Formula & System & Functional & Remark & Result \\
\hline
amorphous Hf₂Si₂O₅N₂ network & reaction Si-N + H2O → Si-OH + H-N of one molecule with one Si-N bond, mean over 3 typical bonds & r2SCAN+rVV10 & barely checked against measurements; a learned potential made the glass; probably about 0.2 eV too low, to judge by coupled cluster on molecules; the search is unsure in glasses with a metal; many such bonds gave no path; at some sites the attacked bond doesn't fully break; at some sites a higher saddle may lie on the way & E_TS (vs. free gas + empty glass) 1.58 eV \\
bare (110) face of molybdenum & reaction MoCl5 → MoCl4* + Cl* at a full inhibitor layer of isopropanol (bound by iPrOH → C3H7O* + ½ H2; 3.9 per nm²), 1.54 nm² cell & optB88-vdW//r2SCAN+rVV10 & not checked against measurements; other bonds change too; the inhibitors move aside, over an unknown barrier & TS energy relative to separated reactants -4.36 eV; E(adsorbed products) − E(separated reactants) -4.49 eV \\
amorphous Si₂N₂O network & reaction Si-O + NH3 → Si-NH2 + H-O of one molecule with one Si-O bond, at one 1.63 Å bond picked for a low transition state, with the attacked Si bonded to 3 O and 1 N, and the leaving O to 2 Si at an angle of 122° to the bond & rev-vdW-DF2 on r2SCAN+rVV10 geometries & barely checked against measurements; a learned potential made the glass; probably about 0.2 eV too low, to judge by coupled cluster on molecules; the attacked bond doesn't fully break & E_TS (vs. free gas + empty glass) 0.47 eV; energy barrier relative to the most stable pre-reaction complex at the bond 1.44 eV \\
bare (111) face of copper & reaction Ru(chd)(CO)3 → Ru(CO)3* + chd* (Ru(chd)(CO)3 = tricarbonyl(1,3-cyclohexadiene)ruthenium), 0.88 nm² cell & RPBE//r2SCAN+rVV10 & r2SCAN+rVV10 missed its lab check on barriers; a lower path may exist; crowded by its periodic images & TS energy relative to separated reactants 1.44 eV; highest barrier measured from an on-path minimum 0.28 eV \\
bare (0001) face of ruthenium & reaction Hf(NEtMe)4 → Hf(NEtMe)3* + NEtMe* (Hf(NEtMe)4 = tetrakis(ethylmethylamido)hafnium) at a full inhibitor layer of aniline (bound by aniline → C6H6N* + ½ H2; 1.9 per nm²), 1.57 nm² cell & optB88-vdW//r2SCAN+rVV10 & not checked against measurements & TS energy relative to separated reactants 0.51 eV; activation barrier relative to the adsorbed state 1.87 eV; transition-state destabilization by the inhibitor (positive if raised), inhibited minus uninhibited surface at their respective best sites 2.82 eV; E(adsorbed products) − E(separated reactants) -0.98 eV \\
borophosphosilicate glass with three B and two P to 14 Si (modelled as Si28B6P4O75) & reaction Si-O + H2 → Si-H + H-O of one molecule with one Si-O bond, at one 1.61 Å bond picked for a low transition state, with the attacked Si bonded to 4 O, and the leaving O to 2 Si at an angle of 149° to the bond & PBE0-D3(BJ) on r2SCAN+rVV10 geometries & barely checked against measurements; the glass is a bond-switching model; other bonds change too; probably about 0.2 eV too low, to judge by coupled cluster on molecules & E_TS (vs. free gas + empty glass) 1.66 eV; energy barrier relative to the most stable pre-reaction complex at the bond 1.55 eV \\
OH-terminated amorphous SiO₂ (4.1 OH nm⁻²) & reaction O-H* + MoCl5 → O-MoCl4* + HCl at a full inhibitor layer of butyltrihydroxysilane (bound by Si(nBu)(OH)3 + H* → SiC4H11O2* + H2O; 2.8 per nm²), less one molecule per cell,, 1.45 nm² cell & rev-vdW-DF2//r2SCAN+rVV10 & not checked against measurements; one patch of a glass that a learned potential made; the slab has a lower form & TS energy relative to separated reactants 0.02 eV; activation barrier relative to the adsorbed state 1.23 eV; transition-state destabilization by the inhibitor (positive if raised), inhibited minus uninhibited surface at their respective best sites 0.33 eV; E(adsorbed products) − E(separated reactants) -0.21 eV; ΔE, separated reactants → separated products 0.19 eV \\
a-Si₃N₄ with an areal density of 4.3 per nm² for NH₂ and 4.3 per nm² for NH & reaction Mo(C6H6)2 → Mo(C6H6)* + C6H6 at a full inhibitor layer of acetic acid (bound by AcOH + NH2* → C2H3O2* + NH3; 4.3 per nm²), 1.16 nm² cell & rev-vdW-DF2//r2SCAN+rVV10 & not checked against measurements; a structure isn't fully relaxed; from a constrained structure, not a true saddle; its edge-sharing tetrahedra may be unusually reactive; one patch of a glass that a learned potential made; the slab has a lower form; the true top may be higher & TS energy relative to separated reactants 0.71 eV; transition-state destabilization by the inhibitor (positive if raised), inhibited minus uninhibited surface at their respective best sites -0.65 eV \\
OH-terminated amorphous Al₂O₃ (7.2 OH nm⁻²) & reaction O-H* + MoF6 → O-MoF5* + HF at a full inhibitor layer of ethanol (bound by EtOH + OH* → C2H5O* + H2O; 5.4 per nm²), 1.11 nm² cell & optB88-vdW//r2SCAN+rVV10 & not checked against measurements; from a constrained structure, not a true saddle; one patch of a glass that a learned potential made; the slab has a lower form & TS energy relative to separated reactants -0.01 eV; activation barrier relative to the adsorbed state 0.60 eV; transition-state destabilization by the inhibitor (positive if raised), inhibited minus uninhibited surface at their respective best sites 0.92 eV \\
a-SiO₂ (1 OH per 6 Si, Si₃₆O₇₅H₆ supercell) & reaction Si-O + H2 → Si-H + H-O of one molecule with one Si-O bond, at one 1.61 Å bond picked as typical, with the attacked Si bonded to 4 O, and the leaving O to 2 Si at an angle of 134° to the bond & rev-vdW-DF2 on r2SCAN+rVV10 geometries & barely checked against measurements; the glass is a bond-switching model; probably about 0.2 eV too low, to judge by coupled cluster on molecules & E_TS (vs. free gas + empty glass) 2.41 eV; energy barrier relative to the most stable pre-reaction complex at the bond 2.55 eV \\
bare (110) face of tungsten & reaction Hf(MeCp)2Me(OMe) → C14H19HfO* + H* (by C-H scission; Hf(MeCp)2Me(OMe) = methoxo(methyl)bis(methylcyclopentadienyl)hafnium) at a full inhibitor layer of 3-hexyne (bound by hexyne → C6H9* + ½ H2; 3.4 per nm²), less one molecule per cell,, 1.48 nm² cell & rev-vdW-DF2//r2SCAN+rVV10 & not checked against measurements; an unconfirmed saddle & TS energy relative to separated reactants 0.35 eV; activation barrier relative to the adsorbed state 1.17 eV; transition-state destabilization by the inhibitor (positive if raised), inhibited minus uninhibited surface at their respective best sites 2.74 eV \\
amorphous CaMgSi₂O₆ network & reaction Mg-O + H2O → Mg-OH + H-O of one molecule with one Mg-O bond, at one 2.01 Å bond picked as typical, with the attacked Mg bonded to 6 O, and the leaving O to 1 Si, 2 Mg and 1 Ca at angles of 100°, 110° and 126° to the bond & r2SCAN+rVV10 & barely checked against measurements; a learned potential made the glass; other bonds change too; probably about 0.2 eV too low, to judge by coupled cluster on molecules; the search is unsure in glasses with a metal; the attacked bond doesn't fully break & E_TS (vs. free gas + empty glass) 0.99 eV \\
bare TiN(100) & reaction Mo(MeCp)(CO)2(NO) → Mo(MeCp)(CO)2(NO)* (between the inhibitors; Mo(MeCp)(CO)2(NO) = dicarbonyl(methylcyclopentadienyl)(nitrosyl)molybdenum) at a full inhibitor layer of bis(dimethylamino)dimethylsilane (bound by SiMe2(NMe2)2 → SiC4H12N* + C2H6N*; 1.1 per nm²), 1.78 nm² cell & r2SCAN+rVV10 & not checked against measurements; its electronic state is in doubt; the top may be a constrained point on the way into the layer & TS energy relative to separated reactants -0.46 eV; activation barrier relative to the adsorbed state 1.03 eV \\
hydrogen-free a-SiOC containing 9 at.% carbon (Si₄₂C₁₀O₆₄ cell) & reaction Si-C + H2O → Si-OH + H-C of one molecule with one Si-C bond, at one 2.05 Å bond picked for a low transition state, with the attacked Si bonded to 2 O and 2 C, and the leaving C to 4 Si at angles of 100°, 101° and 113° to the bond & r2SCAN on r2SCAN+rVV10 geometries & barely checked against measurements; the glass is a bond-switching model; probably about 0.2 eV too low, to judge by coupled cluster on molecules & E_TS (vs. free gas + empty glass) 0.52 eV; energy barrier relative to the most stable pre-reaction complex at the bond 0.77 eV \\
Cu₂O(100) with 5.6×10¹⁴ cm⁻² bridging OH (copper native oxide model) & reaction O-H* + Ru(tmm)(CO)3 → O-Ru(CO)3(tmm·H)* (Ru(tmm)(CO)3 = tricarbonyl(trimethylenemethane)ruthenium) at a full inhibitor layer of 3-hexyne (bound by hexyne + H* → C6H11*; 2.8 per nm²), 1.43 nm² cell & rev-vdW-DF2//r2SCAN+rVV10 & not checked against measurements & TS energy relative to separated reactants 2.68 eV; activation barrier relative to the adsorbed state 3.09 eV; transition-state destabilization by the inhibitor (positive if raised), inhibited minus uninhibited surface at their respective best sites 2.28 eV; E(adsorbed products) − E(separated reactants) 1.89 eV \\
amorphous HfO2 with 6.7 OH per nm² & reaction Ru(tmm)(CO)3 → Ru(tmm)(CO)2* + CO (Ru(tmm)(CO)3 = tricarbonyl(trimethylenemethane)ruthenium) at a full inhibitor layer of trimethoxy(propyl)silane (bound by Si(nPr)(OMe)3 + H* → SiC5H13O2* + CH4O; 2.5 per nm²), 1.19 nm² cell & optB88-vdW//r2SCAN+rVV10 & not checked against measurements; from a constrained structure, not a true saddle; one patch of a glass that a learned potential made & TS energy relative to separated reactants 4.40 eV; activation barrier relative to the adsorbed state 5.07 eV; transition-state destabilization by the inhibitor (positive if raised), inhibited minus uninhibited surface at their respective best sites 3.82 eV \\
amorphous ZrO₂ network & reaction Zr-O + H2 → Zr-H + H-O of one molecule with one Zr-O bond, at one 2.02 Å bond picked as typical, with the attacked Zr bonded to 7 O, and the leaving O to 3 Zr at angles of 107° and 145° to the bond & rev-vdW-DF2 on r2SCAN+rVV10 geometries & barely checked against measurements; a learned potential made the glass; other bonds change too; probably about 0.2 eV too low, to judge by coupled cluster on molecules; the search is unsure in glasses with a metal; the attacked bond doesn't fully break & E_TS (vs. free gas + empty glass) 2.30 eV \\
glassy phosphosilicate network of composition Si₃₂P₄O₇₄ with 0.125 P atoms per Si & reaction P=O + H2O → P(OH)-OH of one molecule with one P=O bond, mean over 3 typical bonds & rev-vdW-DF2 on r2SCAN+rVV10 geometries & barely checked against measurements; the glass is a bond-switching model; probably about 0.2 eV too low, to judge by coupled cluster on molecules & E_TS (vs. free gas + empty glass) 1.01 eV; energy barrier relative to the most stable pre-reaction complex at the bond 1.48 eV \\
organosilicate glass (SiCOH) with CH3/Si = 1 (Si₂₂C₂₂O₃₃H₆₆ model) & reaction Si-CH3 + HF → Si-F + CH4 of one molecule with one Si-CH3 bond, at one 1.84 Å bond picked as typical, with the attacked Si bonded to 3 O and 1 C, and the leaving C to 3 H and 1 Si at angles of 110°, 111° and 112° to the bond & r2SCAN on r2SCAN+rVV10 geometries & barely checked against measurements; the glass is a bond-switching model; probably about 0.2 eV too low, to judge by coupled cluster on molecules & E_TS (vs. free gas + empty glass) 1.53 eV; energy barrier relative to the most stable pre-reaction complex at the bond 1.92 eV \\
bare Pt(111) & reaction MoCp2H2 → MoH(C5H5)2* + H* (MoCp2H2 = bis(cyclopentadienyl)dihydridomolybdenum), 1.07 nm² cell & optB88-vdW//r2SCAN+rVV10 & r2SCAN+rVV10 missed its lab check on barriers; its electronic state is in doubt & TS energy relative to separated reactants -1.96 eV \\
Si(111) with one H on each top Si atom & etch step (*Si)3SiBr + Br(g) → (*Si)2SiBr2 + *Si• (Br• breaking the Si-Si back bond), 1.15 nm² cell & r2SCAN+rVV10 & this method missed its lab check on barriers; a barrierless path may exist; its electronic state is in doubt; semilocal DFT tends to lower or remove radicals' barriers; the etchant has already bound at the start; the saddle may be that of another motion; without the halogen atom's spin-orbit coupling & TS energy relative to separated reactants -0.35 eV \\
amorphous Al₂SiO₅ network & reaction Si-O + NH3 → Si-NH2 + H-O of one molecule with one Si-O bond, at one 1.57 Å bond picked as typical, with the attacked Si bonded to 4 O, and the leaving O to 1 Si and 1 Al at an angle of 162° to the bond & rev-vdW-DF2 on r2SCAN+rVV10 geometries & barely checked against measurements; a learned potential made the glass; other bonds change too; probably about 0.2 eV too low, to judge by coupled cluster on molecules; the search is unsure in glasses with a metal; the attacked bond doesn't fully break & E_TS (vs. free gas + empty glass) 2.01 eV \\
bare (0001) face of cobalt & reaction Ru(tmm)(CO)3 → Ru(tmm)(CO)2* + CO* (Ru(tmm)(CO)3 = tricarbonyl(trimethylenemethane)ruthenium) at a full inhibitor layer of butanethiol (bound by BuSH → C4H9S* + ½ H2; 6.1 per nm²), 1.47 nm² cell & optB88-vdW//r2SCAN+rVV10 & not checked against measurements; other bonds change too; the inhibitors move aside, over an unknown barrier; the top may be a constrained point on the way into the layer & TS energy relative to separated reactants 6.82 eV; transition-state destabilization by the inhibitor (positive if raised), inhibited minus uninhibited surface at their respective best sites 9.04 eV \\
(0001)-oriented 4H-SiC whose topmost Si atoms each carry one OH & reaction O-H* + MoOCl4 → O-MoCl4(OH)*, 0.98 nm² cell & rev-vdW-DF2//r2SCAN+rVV10 & r2SCAN+rVV10 missed its lab check on barriers; a lower path may exist; on the hexagonally stacked one of this polytype's two terraces & TS energy relative to separated reactants 0.83 eV \\
amorphous WO3 with 4.1 OH per nm² (a model of tungsten's native oxide) & reaction O-H* + MoO2Cl2 → O-MoO2Cl* + HCl at a full inhibitor layer of (dimethylamino)trimethylsilane (bound by SiMe3(NMe2) + H* → SiC3H9* + C2H7N; 2.7 per nm²), 1.46 nm² cell & r2SCAN+rVV10 & not checked against measurements; from a constrained structure, not a true saddle; one patch of a glass that a learned potential made; the products lie above the transition state & TS energy relative to separated reactants 0.89 eV; transition-state destabilization by the inhibitor (positive if raised), inhibited minus uninhibited surface at their respective best sites 1.18 eV \\
a-MoO₃ surface (4.1 OH nm⁻²) representing the native oxide of molybdenum & reaction O-H* + HfCl4 → O-HfCl3* + HCl at a full inhibitor layer of 3-hexyne (bound by hexyne + H* → C6H11*; 2.7 per nm²), 1.46 nm² cell & HSE06-D3(BJ)//r2SCAN+rVV10 & not checked against measurements; from a constrained structure, not a true saddle; one patch of a glass that a learned potential made; the products lie above the transition state & TS energy relative to separated reactants -0.04 eV; transition-state destabilization by the inhibitor (positive if raised), inhibited minus uninhibited surface at their respective best sites 0.47 eV \\
OH-terminated amorphous Ta₂O₅ (4.7 OH nm⁻²) & reaction O-H* + Ru(EtCp)2 → O-Ru(EtCp)* + EtCpH (Ru(EtCp)2 = bis(ethylcyclopentadienyl)ruthenium) at a full inhibitor layer of bis(dimethylamino)dimethylsilane (bound by SiMe2(NMe2)2 + H* → SiC4H12N* + C2H7N; 3.1 per nm²), 1.27 nm² cell & rev-vdW-DF2//r2SCAN+rVV10 & not checked against measurements; from a constrained structure, not a true saddle; one patch of a glass that a learned potential made; the slab has a lower form & TS energy relative to separated reactants 6.04 eV; activation barrier relative to the adsorbed state 6.59 eV; transition-state destabilization by the inhibitor (positive if raised), inhibited minus uninhibited surface at their respective best sites 5.77 eV \\